Compound	Space group	Case	Theory	Result
TaCu	R-3m	(0001) plane strained biaxially by +1.5%	WC	density of states within about 0.2 eV of the Fermi level 0.763 states/eV per atom; mean Fermi velocity 5.176 10⁵ m/s
Ti2CN	Pmm2	-	PW91	density of states within about 0.2 eV of the Fermi level 0.742 states/eV per atom; mean Fermi velocity 2.301 10⁵ m/s
NbMoCSi	R3m	-2.4% biaxial strain in the (11-20) plane	PBEsol	density of states within about 0.2 eV of the Fermi level 0.801 states/eV per atom; mean Fermi velocity 3.676 10⁵ m/s; energy relative to the unstrained cell 13.36 meV/atom; mean in-plane stress, positive in tension -6.891 GPa
La2RuAlO6	P4/mmm	at 6 GPa	RPBE	density of states within about 0.2 eV of the Fermi level 0.346 states/eV per atom
VTi3Si2Ge2	Pm	+2.4% equibiaxial strain in (010), other strain components zero	PBE	density of states within about 0.2 eV of the Fermi level 0.565 states/eV per atom
VPtS2Se2	C2/m	+1% uniaxial strain along [001]	PBE+D3(BJ)	density of states within about 0.2 eV of the Fermi level 0.384 states/eV per atom; spin polarisation near the Fermi level 61.97 %; largest spin moment on one atom 1.112 μB; energy relative to the unstrained cell 0.579 meV/atom; uniaxial stress, positive in tension 0.950 GPa
NbTi2Si2Ge	P2/m	-	PBEsol	density of states within about 0.2 eV of the Fermi level 0.576 states/eV per atom
Hf3Zr2C4N	Cm	(100) plane strained biaxially by -2%	PBEsol	density of states within about 0.2 eV of the Fermi level 0.165 states/eV per atom; mean in-plane stress, positive in tension -12.24 GPa
Hg2AsF	R3m	under 3 GPa	PBE	density of states within about 0.2 eV of the Fermi level 0.207 states/eV per atom
MoReS4	-	nanosheet	r2SCAN+SOC	density of states within about 0.2 eV of the Fermi level 0.552 states/eV per atom
TiSeTe	-	nanosheet	PBEsol	density of states within about 0.2 eV of the Fermi level 0.437 states/eV per atom
BiTaSe4	Cmmm	-	PBE	density of states within about 0.2 eV of the Fermi level 0.210 states/eV per atom